Computed values

| Crystal | Space group | System | Functional | Remark | Result |
|---|---|---|---|---|---|
| zinc-blende GaAs | F-43m | Gd on Ga's site, neutral, 1e20 defects/cm³ | r2SCAN + T-matrix and Boltzmann transport | this method missed its lab check | LTC at room temperature with the defect modelled solely by its mass difference ΔM 29.6 W/(m·K); κ_L (300 K, defect IFC perturbation only) 21.1 W/(m·K) |
| zinc-blende AlAs | F-43m | Cu on Al's site, charge -2, no free-carrier scattering, 1e20 defects/cm³ | r2SCAN + T-matrix and Boltzmann transport | this method missed its lab check on dopants that give free carriers; the defect's scattering is probably a little low | κ_L (300 K, defect IFC perturbation only) 57.9 W/(m·K) |
| 4H-SiC | - | Fe substituting for C (Fe_C), 4H phase, quasicubic C site, +2 charge state, spin moment 2 μ_B, Fe displaced from the lattice site, without scattering by free carriers, defect density 1e20 cm⁻³, direction-averaged | HSE06 (partly with r2SCAN force constants) + T-matrix and Boltzmann transport | the same calculation in r2SCAN missed its lab check on dopants that give free carriers; the defect's scattering is probably a little low; leaves out scattering by the defect's spin or reorientation; may not be converged in the phonon mesh; from a small supercell, whose images affect the defect strongly | κ_L (300 K, boundary MFP 20 nm) 23.0 W/(m·K); κ_L (300 K, boundary MFP 100 nm) 44.1 W/(m·K); κ_L (300 K, boundary MFP 1000 nm) 71.2 W/(m·K) |
| Si-I | - | Al interstitial (Al_i), q = +1, defect density 1×10²⁰ cm⁻³, without phonon-carrier scattering | r2SCAN + T-matrix and Boltzmann transport | this method missed its lab check on dopants that give free carriers | κ_L (300 K, boundary MFP 20 nm) 14.0 W/(m·K); κ_L (300 K, boundary MFP 100 nm) 29.0 W/(m·K); κ_L (300 K, boundary MFP 1000 nm) 52.4 W/(m·K) |
| BN | F-43m | Co substituting for B (Co_B), charge state -1, 3 unpaired electrons, free-carrier scattering neglected, defect concentration 1 × 10²⁰ cm⁻³ | r2SCAN + T-matrix and Boltzmann transport | this method missed its lab check on dopants that give free carriers; the defect's scattering is probably a little low; leaves out scattering by the defect's spin or reorientation | κ_L (300 K, defect IFC perturbation only) 477 W/(m·K) |
| ZnInGaO4 | R3m | Sb substituting for Ga (Sb_Ga), ordered approximant, +2 charged defect, excl. free-carrier scattering, directional avg. | PBEsol (partly with r2SCAN force constants) + T-matrix and Boltzmann transport | the same calculation in r2SCAN missed its lab check on dopants that give free carriers; the defect's scattering is probably a little low; the real, disordered material conducts heat much less well | phononic thermal conductivity at room temperature with 1 × 10¹⁷ defects per cubic centimeter 23.2 W/(m·K); phononic thermal conductivity at room temperature with 1 × 10¹⁸ defects per cubic centimeter 23.2 W/(m·K); κ_lat(300 K) at a defect concentration of 1×10¹⁹ cm⁻³ 22.9 W/(m·K); phononic thermal conductivity at room temperature with 1 × 10²⁰ defects per cubic centimeter 20.5 W/(m·K); lattice thermal conductivity at room temperature for a defect concentration of 1 × 10²¹ cm⁻³ 13.3 W/(m·K) |
| α-Al2O3 | R-3c | P substituting for O (P_O), charge state -1, free-carrier scattering neglected, defect concentration 1 × 10²⁰ cm⁻³, directionally averaged | PBEsol (partly with r2SCAN force constants) + T-matrix and Boltzmann transport | the same calculation in r2SCAN missed its lab check on dopants that give free carriers; the defect's scattering is probably a little low | κ_L (300 K, defect IFC perturbation only) 27.6 W/(m·K) |
| rutile SnO2 | P4_2/mnm | Hf substituting for Sn (Hf_Sn), neutral defects, 1 × 10²⁰ cm⁻³, directionally averaged | r2SCAN + T-matrix and Boltzmann transport | this method missed its lab check | LTC at room temperature with the defect modelled solely by its mass difference ΔM 42.6 W/(m·K); κ_L (300 K, defect IFC perturbation only) 44.2 W/(m·K) |
| wurtzite AlN | P6_3mc | In substituting for Al (In_Al), neutral defects, 1 × 10²⁰ cm⁻³, directionally averaged | HSE06 (partly with r2SCAN force constants) + T-matrix and Boltzmann transport | the same calculation in r2SCAN missed its lab check | LTC at room temperature with the defect modelled solely by its mass difference ΔM 143 W/(m·K); κ_L (300 K, defect IFC perturbation only) 257 W/(m·K) |
| ZB InP | - | Ru substituting for In (Ru_In), q = +1, defect density 1×10²⁰ cm⁻³, without phonon-carrier scattering | PBEsol (partly with r2SCAN force constants) + T-matrix and Boltzmann transport | the same calculation in r2SCAN missed its lab check on dopants that give free carriers; the defect's scattering is probably a little low; from a small supercell, whose images affect the defect strongly | κ_L (300 K, defect IFC perturbation only) 28.2 W/(m·K) |
| diamond (C) | - | As interstitial (As_i), +1 charge state with 2 unpaired e⁻, excluding scattering by free carriers | PBEsol (partly with r2SCAN force constants) + T-matrix and Boltzmann transport | the same calculation in r2SCAN missed its lab check on dopants that give free carriers; leaves out scattering by the defect's spin or reorientation; from a small supercell, whose images affect the defect strongly | phononic thermal conductivity at room temperature with 1 × 10¹⁷ defects per cubic centimeter 2280 W/(m·K); phononic thermal conductivity at room temperature with 1 × 10¹⁸ defects per cubic centimeter 2040 W/(m·K); κ_lat(300 K) at a defect concentration of 1×10¹⁹ cm⁻³ 1240 W/(m·K); phononic thermal conductivity at room temperature with 1 × 10²⁰ defects per cubic centimeter 398 W/(m·K) |
| MgO | Fm-3m | Y on Mg's site, charge +1, no free-carrier scattering, 1e20 defects/cm³ | r2SCAN + T-matrix and Boltzmann transport | this method missed its lab check on dopants that give free carriers; the defect's scattering is probably a little low | κ_L (300 K, defect IFC perturbation only) 45.2 W/(m·K) |
| zinc-blende GaP | F-43m | La substituting for Ga (La_Ga), charge state 0, 1×10²⁰ defects per cm³ | r2SCAN + T-matrix and Boltzmann transport | this method missed its lab check; rough, as an atom is too loosely held to be harmonic | LTC at room temperature with the defect modelled solely by its mass difference ΔM 47.8 W/(m·K); κ_L (300 K, defect IFC perturbation only) 29.3 W/(m·K) |
| beta-Ga2O3 | C2/m | F interstitial (F_i), 1 × 10²⁰ defects per cm³ in the -1 charge state, phonon-carrier scattering not included, axes chosen so that b < c < a | PBEsol (partly with r2SCAN force constants) + T-matrix and Boltzmann transport | the same calculation in r2SCAN missed its lab check on dopants that give free carriers; the defect's scattering is probably a little low | lattice contribution to the thermal conductivity parallel to a at room temperature 11.3 W/(m·K); b-axis lattice thermal conductivity κ_lat at room temperature 18.0 W/(m·K); κ_ph (⊥ ab, T = 300 K) 14.8 W/(m·K) |
| cubic BAs | - | P substituting for B (P_B), q = +2, defect density 1×10²⁰ cm⁻³, without phonon-carrier scattering | r2SCAN + T-matrix and Boltzmann transport | this method missed its lab check on dopants that give free carriers | κ_L (300 K, boundary MFP 20 nm) 21.2 W/(m·K); κ_L (300 K, boundary MFP 100 nm) 68.7 W/(m·K); κ_L (300 K, boundary MFP 1000 nm) 179 W/(m·K) |
| wurtzite ZnO | P6_3mc | Ta substituting for Zn (Ta_Zn), charge state +3, free-carrier scattering neglected, defect concentration 1 × 10²⁰ cm⁻³, directionally averaged | HSE06 (partly with r2SCAN force constants) + T-matrix and Boltzmann transport | the same calculation in r2SCAN missed its lab check on dopants that give free carriers; the defect's scattering is probably a little low | κ_L (300 K, defect IFC perturbation only) 26.5 W/(m·K) |